According to SevenNet-l3i5 (machine-learned potential), B5N2SbPAs (space group No. 8) (remark: doubtful: it relaxed to a cell whose proportions differ from the given one's by over 8%) has a highest Γ-point phonon frequency of the simulation cell of 836.1 1/cm.
At the rVV10 level, PbHgS2 (space group C2/m) shows a highest Γ-point phonon frequency of the simulation cell of 225.8 1/cm.
At the BEEF-vdW level, SnGeAs2Se2 (space group No. 52) shows a highest Γ-point phonon frequency of the simulation cell of 282.9 1/cm.
At the rigid-ion Morse (force field) level, TiSn3O8 (space group No. 71) shows a highest Γ-point phonon frequency of the simulation cell of 878.6 1/cm and a mixing enthalpy with respect to P42/mnm SnO2 and P42/mnm TiO2 of 6.825 meV per atom.
According to MACE-MPA-0 (machine-learned potential), MnIn (space group No. 123) has a highest Γ-point phonon frequency of the simulation cell of 190.4 1/cm.
According to DFT-r2SCAN, CuCN2 (space group No. 63) (lattice parameters set to NiCN2 values) (remark: doubtful: the cells may be in different spin or electronic states, so their differences needn't come from the stated change) has a highest Γ-point phonon frequency of the simulation cell of 1993 1/cm.
At the DFT-HSE06 level, In2GaP2As (space group No. 5) shows a highest Γ-point phonon frequency of the simulation cell of 347.9 1/cm and a mixing enthalpy with respect to C222 Ga3P2As and C222 In3P2As of 13.07 meV per atom.
According to MACE-MPA-0 (machine-learned potential), NiGe2 (space group No. 225) has a highest Γ-point phonon frequency of the simulation cell of 210.1 1/cm.